Calculated properties

| Compound | Space group | Theory | Remark | Lowest zone-center optical phonon frequency (negative if imaginary) [cm⁻¹] |
|---|---|---|---|---|
| Hf3TaMn4 | P4/mmm | r²SCAN | doubtful | -191.1 |
| WMoIrAg | Pmma | PBEsol | - | 78.29 |
| VSnS4 | Imma | PBEsol | - | -138.2 |
| Mg2ScSn3 | Cmmm | BEEF-vdW | - | 69.86 |
| IrPt2Sn4 | R-3m | PBEsol | - | 51.65 |
| Ta2WN3 | P-6m2 | PET-OMat-S (machine-learned potential) | - | 104.2 |
| Ta3Nb4Co6 | R-3m | PBEsol | - | 82.34 |
| In5P2As3 | C2 | PET-MAD-S 1.6 (machine-learned potential) | - | 64.88 |
| CdHgZn2Te4 | Cm | PET-OMat-S (machine-learned potential) | - | 23.71 |
| Rh2Pd7 | P-31m | PBEsol | - | 97.30 |
| SrYAu2Zn2 | P-3m1 | PET-OMAD-S (machine-learned potential) | - | 64.00 |
| ZrInSb2 | Amm2 | PBEsol | - | 62.76 |
| Ga4NP2Sb | P3m1 | MACE-MPA-0 (machine-learned potential) | - | 41.16 |
| MgCdZn3Te5 | R3m | PET-OMat-S+D3(BJ) (machine-learned potential) | - | 21.94 |
| Ga3NAsSb | Imm2 | SevenNet-0 (machine-learned potential) | - | 48.63 |
| TiCoNiCu | P4mm | PET-OMat-S (machine-learned potential) | - | 173.5 |